DFT results

DFT (r2SCAN) gives the (10-10) Sn2Cd15Sr2 surface (R-3m) a vacuum work function of 3.8 eV.
DFT (r2SCAN) predicts that the (31-1) Ti2Sc2N3 surface (C2/m) has a vacuum work function of 3.0 eV.
DFT (r2SCAN) gives the (210) PtNbSi surface (Pnma) a vacuum work function of 4.7 eV.
r2SCAN+rVV10 predicts that the (001) Al6Fe5 surface (I4/mmm) has a vacuum work function of 3.5 eV.
DFT-PBEsol predicts that the (110) alpha-tungsten monoboride surface (I4_1/amd) has a vacuum work function of 4.8 eV.
DFT (r2SCAN) predicts that the (201) Pd6TiLi surface (P4/mmm) has a vacuum work function of 4.5 eV.
r2SCAN+rVV10 predicts that the (012) PbHg5 surface (Pmmn) has a vacuum work function of 4.3 eV.
DFT (r2SCAN) predicts that the (110) Y3CBi surface (Cmmm) has a vacuum work function of 3.1 eV.
DFT (r2SCAN) predicts that the (130) CuNiSc surface (Cmcm) (no spin) has a vacuum work function of 3.8 eV.
r2SCAN+rVV10 gives the (110) In4NiLa surface (Cmcm) (no spin) a vacuum work function of 3.7 eV.
DFT (r2SCAN) predicts that the (112) AuPtHf surface (P4/nmm) has a vacuum work function of 3.8 eV.
DFT (r2SCAN) gives the (201) Al6Co surface (Cmcm) (no spin) a vacuum work function of 4.2 eV.
DFT (r2SCAN) predicts that the (113) surface of Pt5ZnP (P4/mmm) has a vacuum work function of 5.3 eV.
DFT (r2SCAN) gives the (110) Al4ZnSr3 surface (Pmmn) a vacuum work function of 2.6 eV.
DFT (r2SCAN) predicts that the (2-11) ZrHf3O surface (P-1) has a vacuum work function of 3.4 eV.
DFT (r2SCAN) predicts that the (10-12) AlGe surface (P6_3/mmc) has a vacuum work function of 4.5 eV.
r2SCAN+rVV10 gives the (201) Y3Te2Se2 surface (C2/m) a vacuum work function of 3.8 eV.
DFT (r2SCAN) predicts that the (010) MoLuO4 surface (C2/c) has a vacuum work function of 4.5 eV.
DFT (r2SCAN) gives the (112) surface of YMoB3 (P21/m) a vacuum work function of 3.3 eV.
DFT (r2SCAN) gives the (210) MnP-type platinum monogermanide surface a vacuum work function of 5.0 eV.
DFT (r2SCAN) gives the (110) Ir3ScB surface (Pm-3m) a vacuum work function of 4.7 eV.
DFT (r2SCAN) predicts that the (010) surface of Y2Rh3Ga5 (Ibam) has a vacuum work function of 3.8 eV.
r2SCAN+rVV10 predicts that the (0001) Sn2NaAs2 surface (R-3m) has a vacuum work function of 4.8 eV.
DFT (r2SCAN) predicts that the (103) IrNiZr surface (Imma) (no spin) has a vacuum work function of 4.1 eV.
DFT (r2SCAN) gives the (211) BiBa2O4 surface (I4/mmm) a vacuum work function of 3.2 eV.
DFT (r2SCAN) predicts that the (111) Al4Co2Mn surface (P4/mmm) has a vacuum work function of 4.2 eV.
r2SCAN+rVV10 gives the (001) FeNb8 surface (Fmmm) a vacuum work function of 4.7 eV.
DFT (r2SCAN) gives the (001) HfGe surface (Pnma) a vacuum work function of 4.1 eV.
DFT (r2SCAN) predicts that the (601) Cu4Ba3As4 surface (C2/m) has a vacuum work function of 3.2 eV.
DFT (r2SCAN) predicts that the (101) surface of SmPtGe (Pnma) has a vacuum work function of 3.0 eV.
r2SCAN+rVV10 gives the (10-10) dihafnium sulfide surface (P6_3/mmc) a vacuum work function of 4.3 eV.
DFT (r2SCAN) predicts that the (01-13) Sc2La2O surface (P-3m1) has a vacuum work function of 2.9 eV.